Co2Pt5Ir3Si5 (R3m), on the lattice of Co2Pt5Ni3Si5
functional: r2SCAN
density of states within about 0.4 eV of the Fermi energy: 0.695 states/eV per atom

ordered Hf$_{0.75}$Zr$_{0.25}$PdGe (Cm), +1% uniaxial strain along [100]
functional: HSE06
density of states within about 0.4 eV of the Fermi energy: 0.205 states/eV per atom

V$_{2}$Sn$_{3}$S$_{6}$Se$_{4}$ (P3m1), +3% uniaxial strain along [11-20]
functional: r2SCAN+D3(BJ)
remark: doubtful: the cells may differ in a second way, such as a distortion that only some of them made, so their differences needn't come from the stated change
density of states within about 0.4 eV of the Fermi energy: 0.263 states/eV per atom

Zr$_{5}$PtFe$_{4}$ (P4/mmm), spins ferromagnetic
functional: r2SCAN
density of states within about 0.4 eV of the Fermi energy: 0.697 states/eV per atom
spin polarization near the Fermi level: 1.64 %
maximum spin magnetic moment on a single atom: 1.491 Bohr magnetons

Ir$_{3}$CuAl$_{4}$ (P4/mmm)
functional: r2SCAN
density of states within about 0.4 eV of the Fermi energy: 0.197 states/eV per atom

NaLuRhSb (P4$_{2}$22)
functional: PBEsol
density of states within about 0.4 eV of the Fermi energy: 0.401 states/eV per atom
frequency of the highest optical mode at Γ in the computed cell: 256.6 cm⁻¹
energy relative to the ordered F$\bar{4}$3m structure: 168.4 meV/atom

ordered TiTaTe$_{0.25}$Se$_{0.75}$ (I4mm)
functional: HSE06+D3(BJ)
density of states within about 0.4 eV of the Fermi energy: 0.416 states/eV per atom

InAl$_{2}$NSb$_{2}$ (P3m1), on the lattice of InAl2NAs2
functional: r2SCAN-L
density of states within about 0.4 eV of the Fermi energy: 0.328 states/eV per atom

Zr$_{2}$TiPt$_{4}$Si$_{4}$ (Immm), +2.4% uniaxial strain along [010], other dimensions held
functional: r2SCAN+SOC
density of states within about 0.4 eV of the Fermi energy: 0.358 states/eV per atom

CoTaNbSb$_{3}$ (I2$_{1}$2$_{1}$2$_{1}$)
functional: PBEsol
density of states within about 0.4 eV of the Fermi energy: 0.878 states/eV per atom
spin polarization near the Fermi level: -11.87 %
maximum spin magnetic moment on a single atom: 0.625 Bohr magnetons

Ge2 Pd2 U1 (I4/mmm, tetragonal)
functional: r2SCAN
density of states within about 0.4 eV of the Fermi energy: 0.912 states/eV per atom
maximum spin magnetic moment on a single atom: 2.534 Bohr magnetons
expt.: ordered moment = 2 μB (ThCr2Si2 type, for U)

pentatungsten trisilicide (W$_{5}$Si$_{3}$) (I4/mcm), +1.6% biaxial strain in the (110) plane, other dimensions held
functional: PBEsol
density of states within about 0.4 eV of the Fermi energy: 0.601 states/eV per atom
strain-induced change in total energy: 14.29 meV/atom
mean in-plane stress (negative in compression): 9.563 GPa

Co6Sn5Al (Cmmm)
functional: r2SCAN
density of states within about 0.4 eV of the Fermi energy: 0.236 states/eV per atom
spin polarization near the Fermi level: 12.85 %
maximum spin magnetic moment on a single atom: 1.019 Bohr magnetons

FeIr$_{2}$Zn (P4/mmm), +2% biaxial strain in the (001) plane
functional: TPSS
density of states within about 0.4 eV of the Fermi energy: 0.784 states/eV per atom
maximum spin magnetic moment on a single atom: 2.524 Bohr magnetons

Ta$_{3}$O$_{8}$ (Pmma), +1.5% uniaxial strain along [010]
functional: HSE06
density of states within about 0.4 eV of the Fermi energy: 0.330 states/eV per atom
strain-induced change in total energy: 5.811 meV/atom
stress along the uniaxial loading direction (positive for tension): 9.092 GPa

Sr$_{3}$Nb$_{2}$TiO$_{9}$ (P$\bar{3}$m1)
functional: HISS
density of states within about 0.4 eV of the Fermi energy: 0.187 states/eV per atom

RuPtAl$_{2}$ (Fmm2)
functional: r2SCAN
density of states within about 0.4 eV of the Fermi energy: 0.224 states/eV per atom
energy per atom referenced to the P4/mmm-ordered phase with 67% unlike pairs: 30.86 meV/atom

Pb2Sn3HgTe6 (C2/m), -2.4% uniaxial strain along [010]
functional: PBEsol
density of states within about 0.4 eV of the Fermi energy: 0.314 states/eV per atom
stress along the uniaxial loading direction (positive for tension): -1.085 GPa

ordered VPtS$_{3}$Te$_{0.5}$Se$_{0.5}$ (P1)
functional: rVV10
density of states within about 0.4 eV of the Fermi energy: 0.437 states/eV per atom
spin polarization near the Fermi level: 56.21 %
maximum spin magnetic moment on a single atom: 1.080 Bohr magnetons

chromium nitride (CrN) (I4/mmm)
functional: PBEsol
density of states within about 0.4 eV of the Fermi energy: 0.800 states/eV per atom
maximum spin magnetic moment on a single atom: 2.069 Bohr magnetons
expt.: CrN (phase not stated): ordered moment = 2.4 μB (for Cr, 77 K)

Ta$_{3}$W$_{2}$Mo (Cmmm)
functional: optB88-vdW
density of states within about 0.4 eV of the Fermi energy: 0.710 states/eV per atom

La4AgPdSn8 (Cm)
functional: PBEsol
density of states within about 0.4 eV of the Fermi energy: 0.408 states/eV per atom

ScTi$_{5}$N$_{6}$ (C2/m), at 8 GPa
functional: PBEsol
density of states within about 0.4 eV of the Fermi energy: 0.361 states/eV per atom

CoRh$_{2}$Se$_{2}$S$_{2}$ (Imma)
functional: EV93
density of states within about 0.4 eV of the Fermi energy: 0.655 states/eV per atom

FeCo2B (Pnma), +2.4% biaxial strain in the (010) plane
functional: BEEF-vdW
density of states within about 0.4 eV of the Fermi energy: 0.890 states/eV per atom
spin polarization near the Fermi level: -59.46 %
maximum spin magnetic moment on a single atom: 2.575 Bohr magnetons

Cu2HgO3 (C2/m)
functional: r2SCAN
density of states within about 0.4 eV of the Fermi energy: 0.427 states/eV per atom

Cu$_{12}$In$_{3}$Sn (P4/mmm)
functional: HSEsol
density of states within about 0.4 eV of the Fermi energy: 0.232 states/eV per atom

LaTeO (Cmce)
functional: r2SCAN+rVV10
density of states within about 0.4 eV of the Fermi energy: 0.172 states/eV per atom

Ta$_{3}$W$_{13}$ (Amm2), +1% uniaxial strain along [010]
functional: PBEsol
density of states within about 0.4 eV of the Fermi energy: 0.408 states/eV per atom
strain-induced change in total energy: 1.623 meV/atom
stress along the uniaxial loading direction (positive for tension): 3.362 GPa

In$_{3}$Bi$_{3}$Se$_{7}$S (R3m), +0.75% biaxial strain in the (11-20) plane
functional: r2SCAN
density of states within about 0.4 eV of the Fermi energy: 0.242 states/eV per atom

tantalum ditelluride (TaTe$_{2}$) (Pa$\bar{3}$)
functional: BEEF-vdW
density of states within about 0.4 eV of the Fermi energy: 1.283 states/eV per atom
relative energy vs. the P63/mmc polymorph: 418.2 meV/atom

NbMoTe$_{4}$ (P$\bar{3}$m1)
functional: HSE06
density of states within about 0.4 eV of the Fermi energy: 0.341 states/eV per atom